Q: What does DFT-PBE give for a sheet of Sn2SSe3?
A: The formation energy from the elements is -0.35 eV atom⁻¹.

Task: estimate the DFT-PBEsol result for Nb4CrC2N3 (P-6m2).
Answer: formation energy from the elements -0.86 eV atom⁻¹

Q: What does SevenNet-l3i5+D3(BJ) (machine-learned potential) give for C2 Si1 Zr1 (No. 186)?
A: The formation energy from the elements is 0.08 eV atom⁻¹.

Q: What does DFT-PBEsol give for Ge1 Si1 Sn2 Te8 (No. 47)?
A: The formation energy from the elements is 0.20 eV atom⁻¹.

Task: estimate the DFT-PBEsol result for C3 Cr2 Nb2 Si1 (No. 156) (remark: doubtful: it includes the strain energy of another functional's geometry).
Answer: formation energy from the elements -0.26 eV atom⁻¹

Q: What does DFT-PBE give for Ge1 Pd2 Pt2 Si1 (No. 187) (remark: doubtful: it includes the strain energy of another functional's geometry)?
A: The formation energy from the elements is -0.27 eV atom⁻¹.

Task: estimate the PBE+D3(BJ) result for S3 Ta1 Te1 W1 (No. 156).
Answer: formation energy from the elements -0.84 eV atom⁻¹

Task: estimate the MACE-MPA-0 (machine-learned potential) result for Ru3Co3Ni (R3m).
Answer: formation energy from the elements 0.17 eV atom⁻¹